Compound	Space group	Method	Formation energy [eV/atom]	experimental value
monoclinic SmTaO$_{4}$	C2/c	DFT (r2SCAN)	-3.5	-
tetragonal Mg$_{14}$AgIn	P4/mmm	DFT (r2SCAN)	0.0	-
cubic Ni$_{6}$GeO$_{8}$	Fm$\bar{3}$m	r2SCAN+U	-1.4	-
orthorhombic PbLa$_{3}$Te$_{2}$	Immm	DFT (r2SCAN)	-1.6	-
cubic AgS$_{2}$	Pa$\bar{3}$	DFT (r2SCAN)	-0.1	-
tetragonal Rb$_{2}$AgIn$_{7}$	P$\bar{4}$m2	DFT (r2SCAN)	-0.2	-
cubic Sm$_{3}$Au$_{3}$Sb$_{4}$	I$\bar{4}$3d	r2SCAN+rVV10	-1.0	-
trigonal MgZn$_{2}$As$_{2}$	P$\bar{3}$m1	B3LYP	-0.4	-
GeAs2	Pbam	r2SCAN+D4	-0.1	-
Gd2LuNi9	R3m	DFT (r2SCAN)	-0.3	-
orthorhombic In$_{24}$NbV$_{7}$O$_{56}$	Fmm2	DFT (r2SCAN)	-2.0	-
orthorhombic LiNiVO$_{4}$	Imma	hybrid DFT (HSE06)	-2.2	-
orthorhombic NaTbZnSe$_{3}$	Cmcm	r2SCAN+rVV10	-1.5	-
perovskite BaSnO$_{3}$	-	r2SCAN+rVV10	-2.6	-
Zn2Al3CrO8	R-3m	DFT (r2SCAN)	-2.8	-
orthorhombic YBO$_{3}$	Pnma	r2SCAN+rVV10	-3.4	-
rhombohedral PtGe$_{64}$	R$\bar{3}$m	DFT-PBEsol	0.0	-
orthorhombic CdAlSbSe	I2$_{1}$2$_{1}$2$_{1}$	DFT (r2SCAN)	-0.5	-
trigonal Mo$_{7}$Sb$_{8}$Se$_{14}$	P3	DFT (r2SCAN)	-0.5	-
tetragonal CuHg$_{2}$AlTe$_{4}$	I$\bar{4}$2m	r2SCAN+rVV10	-0.3	-
SnSe5	C2/m	r2SCAN+rVV10	-0.1	-
trigonal Mg$_{2}$TaIr$_{3}$	P$\bar{3}$m1	DFT (r2SCAN)	-0.7	-
InSbSe3	Cmc21	r2SCAN+rVV10	-0.4	-
alpha-PbO	P4/nmm	r2SCAN+rVV10	-1.3	formation enthalpy = -218.99 kJ/mol (red, 298 K)